DFT results

We ran DD-PBE0 on an O vacancy in amorphous In-Ga oxide (In:Ga = 1:2) (180-atom sample no. 2, Fermi level at the conduction band minimum, against ½O2) (remark: a learned potential made the glass; not checked against measurements) and found that its formation energy of the most favorable site in the 0 charge state is 2.48 eV. We ran ωB97M-V//r2SCAN+rVV10 on the reaction O-H* + Hf(NMe2)4 → O-Hf(NMe2)3* + HNMe2 (Hf(NMe2)4 = tetrakis(dimethylamido)hafnium) at a full inhibitor layer of ethanethiol (bound by EtSH + OH* → C2H5S* + H2O; 3.3 per nm²) on amorphous HfO2 with 6.7 OH per nm² (1.19 nm² cell) (remark: not checked against measurements; one patch of a glass that a learned potential made) and found that its reaction energy to the adsorbed products, relative to the separated reactants is -1.11 eV and its overall energy change of reaction from isolated reactants to isolated products is -1.31 eV. We ran DFT-LDA on polar orthorhombic (Pca21) HfO2 with Ca on 6.25% of the cation sites and compensating vacancies on 3.12% of the O sites ((001) film at +2% biaxial strain, one quasi-random Hf30Ca2O62 cell, single domain, axis 1 the long one and 3 along the polarization as counted from fluorite) (remark: not checked against measurements) and found that its stiffness tensor element c<sub>44</sub> is 83 GPa, its stiffness tensor element c<sub>55</sub> is 72 GPa and its stiffness tensor element c<sub>66</sub> is 101 GPa. We ran r2SCAN with semicore states on an O atom (bonded to 2 Ga and 2 Zn at 1.90 to 2.20 Å) in amorphous oxide with a metal composition of In:Ga:Zn = 1:3:6 (defect-free, melt-quenched sample 2) (remark: such values missed their lab check; a learned potential made the glass) and found that its C_Q(¹⁷O) is 3.18 MHz. We ran rev-vdW-DF2//r2SCAN+rVV10 on bis(ethylcyclopentadienyl)ruthenium adsorbed on a full inhibitor layer of bis(dimethylamino)dimethylsilane (bound by SiMe2(NMe2)2 → SiC4H12N* + C2H6N*; 1.3 per nm²) on bare W(110) (1.48 nm² cell) (remark: not checked against measurements) and found that its molecular E<sub>ads</sub>, negative for exothermic adsorption is -0.63 eV. We ran transition-state theory on r2SCAN+rVV10 (no better than guessing on published processes) on the initial uptake of MoCl5 after the inhibitor acetic acid (100 Pa; a layer with a one-molecule gap in each cell wherever it stays) on clean W(110) vs. a-Si<sub>3</sub>N<sub>4</sub>, σ(NH<sub>2</sub>) = 4.3 nm⁻², σ(NH) = 4.3 nm⁻² (10 Pa precursor partial pressure) (remark: this method missed its lab check on sticking probabilities; first steps on ideal surfaces, not a film's selectivity; one patch of a glass that a learned potential made; the limits are for a further step that takes 1 s or no time; the slab has a lower form; this approach missed its lab check on selectivity; uptake on Si3N4 is rough; uptake on W(110) is rough) and found that its lower bound on log10(r<sub>uptake</sub> on W(110) / r<sub>uptake</sub> on Si<sub>3</sub>N<sub>4</sub>) at 400 °C is -4.4 and its log10(uptake rate on W(110) / uptake rate on Si<sub>3</sub>N<sub>4</sub>) at 400 °C, upper limit is 0.2. We ran PBE0-D3(BJ) on the gas-phase reaction InCl2(OAc) → InCl2 + OAc (remark: not checked against measurements) and found that its BDE_298 is 369.6 kJ mol⁻¹ and its entropy of reaction, ΔS<sub>rxn</sub> (T = 298 K, P = 1 bar) is 188 J/(mol K). When the gas-phase reaction Si(NEt2)4 + H2S → Si(NEt2)3(SH) + HNEt2 is calculated with ωB97M-V//PBE0-D3(BJ) (remark: not checked against measurements; the barrier from the reactants' complex may be much higher), the single-step enthalpy barrier at 298 K from separated reactants is 175.6 kJ mol⁻¹, the one-step Gibbs free energy barrier at 298 K and 1 bar relative to the separated reactants is 229 kJ mol⁻¹, the one-step Gibbs free energy barrier at 500 K and 1 bar relative to the separated reactants is 264 kJ mol⁻¹ and the one-step Gibbs free energy barrier at 700 K and 1 bar relative to the separated reactants is 298 kJ mol⁻¹. When a B-on-Mg substitution in MgO (charge -1, atom: O with 5 Mg at 1.96 to 2.05 Å, 3.0 Å from the defect) is calculated with r²SCAN, the ground-state partial charge on oxygen from Bader analysis is -1.64 e and the change in O Bader charge relative to the perfect crystal is 0.03 e. We ran r2SCAN + T-matrix and Boltzmann transport on a Si-on-Ga substitution in corundum-type Ga<sub>2</sub>O<sub>3</sub> (1E20 defects/cc, defect charge +1, free-carrier scattering off) (remark: this method missed its lab check on dopants that give free carriers; the defect's scattering is probably a little low) and found that its 300 K lattice thermal conductivity k<sub>⊥c</sub> is 15.1 W m⁻¹ K⁻¹ and its phonon thermal conductivity parallel to the c-axis at room temperature is 15.9 W m⁻¹ K⁻¹. When interstitial N in TiAl (P4/mmm) (most stable site, N next to 2 Al and 4 Ti) is calculated with r²SCAN (remark: run without spin, though r2SCAN would give the crystal moments), the shortest nitrogen-aluminum distance is 2.04 angstrom, the shortest nitrogen-titanium distance is 2.06 angstrom and the d(N–nearest ideal Ti site) is 1.99 angstrom. We ran r2SCAN molecular dynamics on the recoil ejection of Si(NH2) from the surface of (10-10) face of β-Si<sub>3</sub>N<sub>4</sub> with 4.5 × 10¹⁴ NH<sub>2</sub>/cm² and 4.5 × 10¹⁴ NH/cm² (18.95 eV of recoil energy imparted along the outward normal to the entire Si(NH<sub>2</sub>) moiety, attached via 3 Si–N bonds with its Si lying 2.23 Å beneath the topmost atom, 1.32 nm² simulation cell, 0 K, single run) and found that its normal kinetic energy of Si(NH<sub>2</sub>) at 5.92 fs is 16.59 eV, its normal kinetic energy of Si(NH<sub>2</sub>) at 11.97 fs is 12.14 eV, its normal kinetic energy of Si(NH<sub>2</sub>) at 19.59 fs is 7.61 eV, its normal kinetic energy of Si(NH<sub>2</sub>) at 29.4 fs is 5.15 eV, its normal kinetic energy of Si(NH<sub>2</sub>) at 40.43 fs is 4.52 eV and its normal kinetic energy of Si(NH<sub>2</sub>) at 52.43 fs is 3.76 eV.